First-principles data

- 6H-cadmium diiodide (space group P3m1), 2D sheet, 2-layer stack: PBEsol+D3(BJ) calculated bandgap 2.2 eV [lab value: bulk CdI2 (phase not stated): band gap = 3.5 eV]
- monoclinic Ge2Si3 (space group C2/m): PBEsol heat of formation 0.0 eV per atom
- Zn3SiGe2Cl18, 2D sheet: MACE-MPA-0 (machine-learned potential) (remark: doubtful: the cell and its end members may not have kept one structure) mixing enthalpy ΔH_mix with respect to ZnGeCl6 and ZnSiCl6 in the same 2D structure -0.542 meV atom⁻¹
- tetragonal ScCo6InN2 (space group P4/mmm), neutral missing N atom (VN), 40-atom host supercell, chemical potentials taken from the elemental phases: SevenNet-0 (machine-learned potential) defect formation energy 1.3 eV
- trigonal cadmium tin diphosphide (CdSnP2) (space group P3m1), (11-20) slab, d_slab = 6.2 Å: PBEsol ionization potential (IP) 5.3 eV
- monoclinic NaOH (space group P21/m), (010) surface, 8.4 Å film: HSE06@PBE conduction band minimum below the vacuum level 1.4 eV
- ZnAl2P2I2 (space group Fmm2), sheet, 1 layer: PBE+D3(BJ) mean nearest-neighbour distance 2.411 Å, thickness between the outermost atoms 3.365 Å, a-axis length 7.684 Å, cell parameter along the b axis 8.054 Å
- SnGeBi4Te8 (space group C2/m), sheet, 2 layers: vdW-DF-C09 calculated bandgap 0.6 eV
- CdZnSeS (space group I212121): PET-OMat-S+D3(BJ) (machine-learned potential) alloy formation enthalpy from the P-4m2 parent compounds CdZnS2 and CdZnSe2 3.208 meV atom⁻¹
- Si3Ge5 (space group P-43m): HSE06@PBE calculated bandgap 0.9 eV
- monoclinic VMoW2O10 (space group Cm): PBEsol ρ 6.268 g/cc, mean nearest-neighbour distance 1.880 Å, a-axis length 7.540 Å, cell parameter along the b axis 7.498 Å, c lattice constant 6.596 Å, lattice angle β of the conventional cell 106.6 degrees
- Cu (space group Fm-3m): r2SCAN+rVV10 DOS near E_F (about ±0.2 eV) 0.285 states/eV per atom, mean carrier speed at the Fermi energy 11.39 10⁵ m/s